{"formula": "Mo(110), with half a layer of O in threefold hollows (2×1)", "case": "reaction Ru(tmm)(CO)3 → Ru(tmm)(CO)2* + CO* (Ru(tmm)(CO)3 = tricarbonyl(trimethylenemethane)ruthenium) at a full inhibitor layer of (dimethylamino)trimethylsilane (bound by SiMe3(NMe2) → SiC3H9* + C2H6N*; 1.1 per nm²), less one molecule per cell,, 1.82 nm² cell", "xc": "r2SCAN+rVV10", "Bader net atomic charge of the reacting Mo at the saddle point [e]": 0.43, "Bader net atomic charge of the reacting Ru at the saddle point [e]": 0.79, "Bader net atomic charge of the reacting C at the saddle point [e]": 0.85}
{"formula": "TiN(100) (clean surface)", "case": "reaction SiH3(NSi2H6) → SiH3* + NSi2H6* at a full inhibitor layer of butanethiol (bound by BuSH → C4H9S* + ½ H2; 5.6 per nm²), 1.78 nm² supercell", "xc": "rev-vdW-DF2//r2SCAN+rVV10", "remark": "not checked against measurements; from a constrained structure, not a true saddle; the inhibitors move aside, over an unknown barrier; the reference layer relaxed to a lower form", "transition-state energy relative to the separated reactants [eV]": 4.46, "activation barrier relative to the adsorbed state [eV]": 4.76, "shift of the transition-state energy by the inhibitor, inhibited less uninhibited surface, each at its best site [eV]": 5.98}
{"formula": "bare Ru(0001)", "case": "reaction Co(CO)3(NO) → Co(CO)3* + NO*, 1.01 nm² cell", "xc": "rev-vdW-DF2//r2SCAN+rVV10", "remark": "r2SCAN+rVV10 missed its lab check on barriers; the saddle may be that of another motion", "activation barrier relative to the adsorbed state [eV]": 0.43, "transition-state energy relative to the separated reactants [eV]": -3.11}
{"formula": "Cu2O(100) with 5.6 bridging OH per nm² (a model of copper's native oxide)", "case": "reaction O-H* + MoO2(acac)2 → O-MoO2(acac)* + Hacac (MoO2(acac)2 = bis(acetylacetonato)dioxomolybdenum), 1.43 nm² cell", "xc": "HSE06-D3(BJ)//r2SCAN+rVV10", "remark": "not checked against measurements", "ΔEr for non-interacting reactants going to non-interacting products [eV]": -0.95}
{"formula": "bare W(110)", "case": "reaction [C4H9S]* + WOCl4 → Cl* + [C4H9S]WOCl3 at a full inhibitor layer of butanethiol (bound by BuSH → C4H9S* + ½ H2; 6.1 per nm²), 1.48 nm² cell", "xc": "rev-vdW-DF2//r2SCAN+rVV10", "remark": "not checked against measurements", "ΔEr for forming the adsorbed products from the non-interacting reactants [eV]": 0.77, "ΔEr for non-interacting reactants going to non-interacting products [eV]": 1.27}
{"formula": "a-HfO2 with an OH site density of 6.7 sites/nm²", "case": "reaction C5H9O2* + H2O → tBuCOOH + OH* at a full inhibitor layer of pivalic acid (bound by tBuCOOH + OH* → C5H9O2* + H2O; 3.3 per nm²), surface cell area 1.19 nm², p = 10 Pa", "xc": "transition-state theory on HSE06-D3(BJ)//r2SCAN+rVV10", "remark": "r2SCAN+rVV10 missed its lab check on layers' densities and losses; one patch of a glass that a learned potential made", "Arrhenius desorption energy E_des of the gaseous product, T = 250 °C [eV]": 0.78, "base-10 logarithm of the product desorption rate constant in s⁻¹ at 250 °C": 11.3}
{"formula": "a-SiO2 with an OH site density of 4.1 sites/nm²", "case": "reaction O-H* + Ru(EtCp)(NC4H4) → O-Ru(EtCp)* + pyrrole (Ru(EtCp)(NC4H4) = (ethylcyclopentadienyl)(pyrrolyl)ruthenium) at a full inhibitor layer of (dimethylamino)trimethylsilane (bound by SiMe3(NMe2) + H* → SiC3H9* + C2H7N; 2.8 per nm²), 1.45 nm² supercell", "xc": "r2SCAN+rVV10", "remark": "not checked against measurements; one patch of a glass that a learned potential made; the slab has a lower form", "transition-state energy relative to the separated reactants [eV]": 0.10, "activation barrier relative to the adsorbed state [eV]": 0.71, "shift of the transition-state energy by the inhibitor, inhibited less uninhibited surface, each at its best site [eV]": 0.55, "ΔEr for non-interacting reactants going to non-interacting products [eV]": 1.10}
{"formula": "Cu (111), bare", "case": "reaction Ru(EtCp)(dmpd) → C14H19Ru* + H* (by C-H scission; Ru(EtCp)(dmpd) = (2,4-dimethylpentadienyl)(ethylcyclopentadienyl)ruthenium) at a full inhibitor layer of butanethiol (bound by BuSH → C4H9S* + ½ H2; 6.1 per nm²), less one molecule per cell,, surface cell area 1.48 nm², p = 10 Pa", "xc": "transition-state theory on r2SCAN+rVV10", "remark": "not checked against measurements; a product has no bond to the surface, and might desorb; an unconfirmed saddle; with estimated vibrations", "log10(net TOF / s⁻¹) at 150 °C, without competing reactions": -31.0, "log10(net TOF / s⁻¹) at 250 °C, without competing reactions": -25.3, "log10(net TOF / s⁻¹) at 350 °C, without competing reactions": -21.3}
{"formula": "OH-terminated 4H-SiC(0001) (one OH per surface Si atom)", "case": "reaction O-H* + HfCp(NMe2)3 → O-Hf(NMe2)3* + CpH (HfCp(NMe2)3 = (cyclopentadienyl)tris(dimethylamido)hafnium), 0.98 nm² supercell", "xc": "optB88-vdW//r2SCAN+rVV10", "remark": "r2SCAN+rVV10 missed its lab check on barriers; on the hexagonally stacked one of this polytype's two terraces; the saddle may be that of another motion", "activation barrier relative to the adsorbed state [eV]": 1.83, "transition-state energy relative to the separated reactants [eV]": 0.84}
{"formula": "H-passivated Si(100)-2×1 with each dimer atom bonded to one H", "case": "reaction Si-H* + SnCl4 → Si-SnCl3* + HCl, surface cell area 1.18 nm², p = 10 Pa", "xc": "transition-state theory on optB88-vdW//r2SCAN+rVV10", "remark": "r2SCAN+rVV10 missed its lab check on sticking probabilities; an approximate top, which may be no true saddle", "log10(net TOF / s⁻¹) at 150 °C, without competing reactions": -6.9, "log10(net TOF / s⁻¹) at 250 °C, without competing reactions": -5.4, "log10(net TOF / s⁻¹) at 350 °C, without competing reactions": -4.4, "log10(net TOF / s⁻¹) at 450 °C, without competing reactions": -3.7}
{"formula": "Ru(0001) surface covered by disordered RuO2 with 3.8 OH/nm² (Ru native-oxide model)", "case": "reaction O-H* + Mo(NMe2)4 → O-Mo(NMe2)3* + HNMe2 (Mo(NMe2)4 = tetrakis(dimethylamido)molybdenum), 1.57 nm² supercell", "xc": "rev-vdW-DF2//r2SCAN+rVV10", "remark": "r2SCAN+rVV10 missed its lab check on barriers; a lower path may exist; its electronic state is in doubt; one patch of a glass that a learned potential made", "transition-state energy relative to the separated reactants [eV]": -3.28}
{"formula": "a-Al2O3 with an OH site density of 7.2 sites/nm²", "case": "reaction MoCl5 → MoCl4* + Cl* at a full inhibitor layer of (dimethylamino)dimethyl(3,3,3-trifluoropropyl)silane (bound by SiMe2(C2H4CF3)(NMe2) + H* → SiC5H10F3* + C2H7N; 1.8 per nm²), 1.11 nm² supercell", "xc": "r2SCAN+rVV10", "remark": "not checked against measurements; a product has no bond to the surface, and might desorb; a surface atom is drawn up, over an unknown barrier; one patch of a glass that a learned potential made; other bonds change too; the slab has a lower form", "ΔEr for forming the adsorbed products from the non-interacting reactants [eV]": -1.62}
{"formula": "H-passivated Ge(100)-2×1 with each dimer atom bonded to one H", "case": "reaction Mo(CO)6 → Mo(CO)5* + CO, 1.28 nm² supercell", "xc": "ωB97M-V//r2SCAN+rVV10", "remark": "not checked against measurements", "ΔEr for forming the adsorbed products from the non-interacting reactants [eV]": 0.19, "ΔEr for non-interacting reactants going to non-interacting products [eV]": 0.26, "E_des of the gaseous product [eV]": 0.07}
{"formula": "hydroxylated h-La2O3(0001) with 10.0 OH nm⁻²", "case": "reaction Ru(tmm)(CO)3 → Ru(tmm)(CO)2* + CO (Ru(tmm)(CO)3 = tricarbonyl(trimethylenemethane)ruthenium), 1.20 nm² supercell", "xc": "HSE06-D3(BJ)//r2SCAN+rVV10", "remark": "r2SCAN+rVV10 missed its lab check on barriers; a lower path may exist; includes a rearrangement of the surface; other bonds change too; the slab has a lower form; the surface has many forms, and lower ones may exist", "activation barrier relative to the adsorbed state [eV]": 1.58}
{"formula": "hydroxylated wurtzite ZnO(0001) (5.6 bridging OH/nm²)", "case": "reaction Ru(dmbd)(CO)3 → Ru(dmbd)(CO)2* + CO (Ru(dmbd)(CO)3 = tricarbonyl(2,3-dimethylbutadiene)ruthenium), 1.08 nm² supercell", "xc": "rev-vdW-DF2//r2SCAN+rVV10", "remark": "not checked against measurements; the polar slab has an unscreened field", "ΔEr for forming the adsorbed products from the non-interacting reactants [eV]": 0.24, "ΔEr for non-interacting reactants going to non-interacting products [eV]": 0.46, "E_des of the gaseous product [eV]": 0.22}
{"formula": "distorted cubic TaN(100), bare", "case": "reaction HfCp2Cl2 → Hf(C5H5)2Cl* + Cl* (HfCp2Cl2 = dichlorobis(cyclopentadienyl)hafnium), surface cell area 1.54 nm², p = 10 Pa", "xc": "transition-state theory on rev-vdW-DF2//r2SCAN+rVV10", "remark": "this method missed its lab check on sticking probabilities; a structure isn't fully relaxed; its electronic state is in doubt; the ideal slab's distortion is peculiar to this cell", "Arrhenius activation energy at 250 °C, relative to the adsorbed state [eV]": 0.31, "log10 of the rate constant from the adsorbed state in s⁻¹ at 250 °C": 9.6, "log10 of the rate constant of the reverse reaction in s⁻¹ at 250 °C": 7.5, "log10 of the gross forward rate per site in s⁻¹ at 250 °C, not corrected for the reverse reaction": 4.1}
{"formula": "native cobalt oxide, modelled as wurtzite CoO(0001) with 5.7 bridging OH/nm²", "case": "MoCl5 adsorbed on a full inhibitor layer of butylphosphonic acid (bound by BuPO3H2 → PC4H10O3* + H*; 2.8 per nm²), 1.40 nm² supercell", "xc": "transition-state theory on optB88-vdW//r2SCAN+rVV10", "remark": "not checked against measurements; this method nearly closes the oxide's gap; with estimated vibrations", "Arrhenius parameter Ea of molecular desorption at 400 °C [eV]": 1.96, "log10(k_des/s⁻¹) for molecular desorption at 250 °C": -1.5, "log10(k_des/s⁻¹) for molecular desorption at 400 °C": 2.8, "log10(k_des/s⁻¹) for molecular desorption at 550 °C": 5.4}
{"formula": "Co (0001), bare", "case": "reaction Ru(acac)3 → C15H20O6Ru* + H* (by C-H scission; Ru(acac)3 = tris(acetylacetonato)ruthenium), 1.47 nm² supercell", "xc": "r2SCAN+rVV10", "remark": "this method missed its lab check on barriers; a higher saddle may lie on the way; crowded by its periodic images; the adsorbed molecule has a nearly broken bond", "activation barrier relative to the adsorbed state [eV]": 1.12}
{"formula": "a-InGaZnO4 with an OH site density of 6.9 sites/nm²", "case": "reaction O-H* + Ru(EtCp)2 → O-Ru(EtCp)* + EtCpH (Ru(EtCp)2 = bis(ethylcyclopentadienyl)ruthenium) at a full inhibitor layer of aniline (bound by aniline + OH* → C6H6N* + H2O; 4.3 per nm²), less one molecule per cell,, 1.16 nm² supercell", "xc": "optB88-vdW//r2SCAN+rVV10", "remark": "not checked against measurements; a spectator ligand has slipped on or left its metal; one patch of a glass that a learned potential made; the slab has a lower form", "ΔEr for forming the adsorbed products from the non-interacting reactants [eV]": 1.88}
{"formula": "amorphous Si3N4 film surface with NH2 and NH site densities of 4.3 and 4.3 nm⁻², respectively", "case": "reaction Ru(acac)2(CO)2 → RuC12H14O6* (in which the surface's Si-N bond parts; Ru(acac)2(CO)2 = bis(acetylacetonato)dicarbonylruthenium), surface cell area 2.33 nm², p = 10 Pa", "xc": "transition-state theory on HSE06-D3(BJ)//r2SCAN+rVV10", "remark": "r2SCAN+rVV10 missed its lab check on sticking probabilities; its edge-sharing tetrahedra may be unusually reactive; one patch of a glass that a learned potential made; the product can fall back, so it assumes a further step that takes 1 s; the slab has a lower form", "log10(net TOF / s⁻¹) at 150 °C, without competing reactions": -8.5, "log10(net TOF / s⁻¹) at 250 °C, without competing reactions": -9.8, "log10(net TOF / s⁻¹) at 350 °C, without competing reactions": -10.9, "log10(net TOF / s⁻¹) at 450 °C, without competing reactions": -11.6}
{"formula": "Pt (111), bare", "case": "reaction C5H4N* + H2 → pyridine + H* at a full inhibitor layer of pyridine (bound by pyridine → C5H4N* + ½ H2; 4.2 per nm²), surface cell area 1.67 nm², p = 10 Pa", "xc": "transition-state theory on optB88-vdW//r2SCAN+rVV10", "remark": "r2SCAN+rVV10 missed its lab check on layers' densities and losses; the loss may only thin the layer", "log10(net TOF / s⁻¹) at 150 °C, without competing reactions": -3.2, "log10(net TOF / s⁻¹) at 250 °C, without competing reactions": -1.9, "log10(net TOF / s⁻¹) at 350 °C, without competing reactions": -1.1, "log10(net TOF / s⁻¹) at 450 °C, without competing reactions": -0.5}
{"formula": "product state of O-H* + Mo(C6H6)2 → O-Mo(C6H6)(C6H6·H)* on amorphous Ta2O5 with 4.7 OH per nm²", "case": "reaction Mo(C6H6)(C6H6·H)* + H2 → MoH(C6H6)* + C6H6·H2, surface cell area 1.27 nm², p = 10 Pa", "xc": "transition-state theory on ωB97M-V//r2SCAN+rVV10", "remark": "not checked against measurements; one patch of a glass that a learned potential made; the slab has a lower form; with estimated vibrations", "Arrhenius desorption energy E_des of the gaseous product, T = 250 °C [eV]": 1.98, "base-10 logarithm of the product desorption rate constant in s⁻¹ at 250 °C": -0.2}